Simulation summary

Sc5SbAs4 (space group Immm, No. 71) was studied in DFT (LDA), where its electronic density of states near the Fermi level (within about 0.2 eV) equals 0.161 states/eV per atom.
RhNiZn2 (space group Fm-3m, No. 225) was studied in HSE12, where its electronic density of states near the Fermi level (within about 0.2 eV) equals 0.230 states/eV per atom and its avg. Fermi velocity v_F equals 7.924 10⁵ m/s.
ZrAgCuSn (space group F-43m, No. 216) was studied in rMS-RPBEl, where its electronic density of states near the Fermi level (within about 0.2 eV) equals 0.446 states/eV per atom and its avg. Fermi velocity v_F equals 4.598 10⁵ m/s.
Within GAM, CaCu2Zn3 (space group P6/mmm) is found to have an electronic density of states near the Fermi level (within about 0.2 eV) of 0.438 states/eV per atom.
W2RuNi (space group Pmm2, No. 25) (+1% uniaxial strain along [001]) was studied in DFT-PBEsol (remark: doubtful: the average over energy may be far from the value at the Fermi level itself, and can even change the other way), where its electronic density of states near the Fermi level (within about 0.2 eV) equals 0.913 states/eV per atom.
Within optB88-vdW, Nb (niobium) (space group Fddd, No. 70) (at 6 GPa) is found to have an electronic density of states near the Fermi level (within about 0.2 eV) of 1.085 states/eV per atom and an avg. Fermi velocity v_F of 5.766 10⁵ m/s.
Ti2Ni (space group I4/mmm, No. 139) (+2.4% biaxial strain in the (001) plane, other dimensions held) was studied in WC, where its electronic density of states near the Fermi level (within about 0.2 eV) equals 0.805 states/eV per atom and its avg. Fermi velocity v_F equals 3.286 10⁵ m/s.
Within LAK, MAX-phase niobium gallium carbide is found to have an electronic density of states near the Fermi level (within about 0.2 eV) of 0.413 states/eV per atom.